a mean-field microkinetic model on rev-vdW-DF2 (worse than guessing on published processes) predicts that thermal ALD growth of Al3Sc (Sc(acac)3 → AlCl3 → H2) on Al3Sc(111) with Al/Sc termination (doses: 10 Pa for 2 s then 100 Pa for 10 s then 100 Pa for 10 s, with 5 s purges, acac: acetylacetonate) (remark: this model missed its lab check; the model has no sink for the precursor's carbon, so any that stays limits growth; saturation is unsure, as dense layers rebuild the surface; no growth of Al3Sc, with solid C favoured; that may be false, as this functional puts deposition too far uphill; not yet steady) has a net Al deposition per ALD cycle at 200 °C of -0.026 atoms/nm² and a net Sc deposition per ALD cycle at 200 °C of -0.0088 atoms/nm².

a mean-field microkinetic model on r²SCAN+rVV10//rev-vdW-DF2 (worse than guessing on published processes) gives thermal-mode ALD of RhAl, step 1 RhH(PF$_{3}$)$_{4}$, step 2 Al(C$_{2}$H$_{5}$)$_{3}$, on the RhAl(110) growth surface with both Al and Rh in the terminating layer (doses: 10 Pa for 2 s then 100 Pa for 10 s, with 5 s purges) (remark: this model missed its lab check; growth from the precursor alone may be false; saturation is unsure, as dense layers rebuild the surface; unlimited, CVD-like growth from an endless supply of gas, off the film's composition, with solid C favoured; not yet steady) a net Al deposition per ALD cycle at 200 °C of 0.00 atoms/nm² and a net Rh deposition per ALD cycle at 200 °C of 0.16 atoms/nm².